DFT results

At the N12-SX level, RbCuC2 (space group P4/mmm) shows a median of the energy distribution of optical transitions of 5.801 eV. At the evGW0@r2SCAN level, GeS2 (space group P4_2/nmc, no. 137) shows a median of the energy distribution of optical transitions of 7.839 eV. At the DFT-HSE06 level, Ba2CPNBr2 (space group Cm, no. 8) shows a median of the energy distribution of optical transitions of 7.887 eV. According to B3LYP, CuBSeS (space group P-4, no. 81) ((2,2) superlattice) has a median of the energy distribution of optical transitions of 7.090 eV. According to DFT-PBEsol, SrPbH2O2ClBr (space group P3m1, no. 156) ((2,2) superlattice) has a median of the energy distribution of optical transitions of 7.038 eV. At the DFT-HSE06 level, KInO2 (space group P6_3/mmc, no. 194) shows a median of the energy distribution of optical transitions of 10.66 eV. At the sX-LDA level, AlAs (space group P4_2/mnm, no. 136) shows a median of the energy distribution of optical transitions of 4.825 eV. According to DFT-r2SCAN, GeSe2 (space group P4_2/nmc, no. 137) has a median of the energy distribution of optical transitions of 5.029 eV. According to r2SCAN+rVV10, ordered GeSe0.5Te0.5 (space group Pm, no. 6) has a median of the energy distribution of optical transitions of 2.742 eV. At the HSE06+BSE level, K6OS2 (space group P-3m1, no. 164) shows a median of the energy distribution of optical transitions of 5.385 eV. At the RS-DDH level, Al2SSe2 (space group I4_1md, no. 109) shows a median of the energy distribution of optical transitions of 7.747 eV. At the DFT-HSE06 level, Ba2CPNIBr (space group Pm, no. 6) ((2,2) superlattice) shows a median of the energy distribution of optical transitions of 7.466 eV.